DFT (r2SCAN) run on CoRuNi2Si4 (space group P4mm) (remark: doubtful: it includes the strain energy of another functional's geometry) finished: ΔE_f = -0.4 eV atom⁻¹
BEEF-vdW run on ZrPd2Ge3 (space group I4/mmm) (remark: doubtful: it includes the strain energy of another functional's geometry) finished: ΔE_f = -0.3 eV atom⁻¹